First-principles data

In2S3 (P21/m), (010) surface, 13.6 Å film
functional: DFT (PBEsol)
electron affinity χ: 4.60 eV

CaLaAsSe (R3m), (11-20) surface, 8.6 Å film
functional: DFT (r2SCAN)
electron affinity χ: 2.78 eV

Hf2S3Se, sheet
functional: MS0
electron affinity χ: 5.14 eV

VBiO₄ (C2), (100) surface plane, thickness t = 12.6 Å
functional: DFT (r2SCAN)
electron affinity χ: 4.81 eV

Mg2VBr6 (C2/m), sheet, 2 layers
functional: HSE06+D3(BJ)
electron affinity χ: 2.30 eV

Zn4SSe2Te (R3m), (11-20) surface, 6.0 Å film
functional: hybrid DFT (HSE06)
electron affinity χ: 3.29 eV

Ba2InO3F (P4/nmm), (100) surface, 6.2 Å film
functional: DFT (r2SCAN)
electron affinity χ: 2.33 eV

SnF3 (Fm-3m), (001) surface, 13.0 Å film
functional: DFT (PBEsol)
electron affinity χ: 5.09 eV

Zn₂Cd₃Se₂Te₃ (Imm2), (010) surface plane, thickness t = 8.7 Å
functional: HISS
electron affinity χ: 3.63 eV

ZnHgS₂ (Pna2₁), (100) surface plane, thickness t = 10.2 Å
functional: DFT (r2SCAN)
electron affinity χ: 4.48 eV

Sr2CaIn2As4 (C2/m), (110) surface, 8.1 Å film
functional: WC
electron affinity χ: 3.98 eV

wurtzite AlP, (11-20) surface plane, thickness t = 11.6 Å
functional: DFT (PBEsol)
electron affinity χ: 4.05 eV